DFT results

gallium arsenide, tin–copper complex (SnGa–CuGa), charge -1, atom: Cu with 4 As at 2.35 Å, part of the defect by r²SCAN ΔSCF (remark: such values missed their lab check, which had only other elements; one k-point can split like atoms by about 0.3 eV) => core-level Cu 2p binding-energy shift (relative to Cu on Ga's site at charge -2) 0.32 eV, initial-state part of the Cu 2p shift (relative to Cu on Ga's site at charge -2) 0.33 eV, final-state (screening) part of the Cu 2p shift (relative to Cu on Ga's site at charge -2) -0.01 eV